Calculated properties

At the DFT (r2SCAN) level, lanthanum dialuminide (LaAl2) [P63/mmc] shows an incompressibility of 69 GPa. When LaAl2 (Fd-3m) is measured, the bulk modulus is 69 GPa.
At the DFT (r2SCAN) level, ZrTi3N4 [Cmmm] shows a cell volume per atom of 10.2 A^3/atom.
According to DFT (r2SCAN), intermetallic CaGa4 [C2/m] has a ρ of 5.34 g/cm3, a decomposition energy (negative if stable) of -26 meV atom⁻¹, an atomisation energy per atom of 3.11 eV per atom and a density of states at the Fermi level of 0.15 per eV per atom.
According to DFT (r2SCAN), intermetallic Co2Pd3 [I4/mmm] has a magnetic moment of 1.03 Bohr magnetons per atom.
According to DFT (r2SCAN), Cs3NaW2S8 [P-3m1] has a shear modulus of 8 GPa and a Young's modulus E of 21 GPa.
According to DFT (r2SCAN), iron nickel silicide (FeNi6Si) [P4/mmm] has a cell volume per atom of 10.7 A^3/atom.
At the DFT (r2SCAN) level, the (010) face of scandium monogermanide (ScGe) [Cmcm] shows a surface formation energy of 1.08 J m⁻².
According to DFT (r2SCAN), CeO40Sn4TcTi14 [P-1] has a cell volume per atom of 11.1 A^3/atom.
At the DFT (r2SCAN) level, Bi4Au2O9 [P-421c] shows a magnetic moment of 0.00 Bohr magnetons per atom.
According to r2SCAN+rVV10, Ca2YAgTe4 [I4/mmm] has a cell volume per atom of 30.4 A^3/atom.
According to DFT (r2SCAN), PbMg2O4 [P4122] has a computed E_gap of 2.07 eV.
According to DFT (r2SCAN), the (21-31) surface of Lu6WO12 [R-3] has a surface formation energy of 1.13 J m⁻².
According to r2SCAN+rVV10, CsSc16Te20 [C2/m] (remark: the magnetic order is undecided) has a magnetic moment of 0.00 Bohr magnetons per atom.
At the optB86b-vdW level, InAsS [P3m1] shows a magnetic moment of 0.00 Bohr magnetons per atom.
At the r2SCAN+U+rVV10 level, Bi10MnTe7 [P-3m1] shows a site magnetic moment (max.) of 4.61 Bohr magnetons, a saturation magnetization of 0.00 T, a Fermi-level spin polarization magnitude of 0.00 % and a magnetic energy difference ΔE = E_other − EFM (lowest-energy other order) of -5 meV per magnetic atom.
At the r2SCAN+D4 level, rubidium chromium telluride (RbCr2Te4) [R-3m] shows a magnetic moment of 0.00 Bohr magnetons per atom.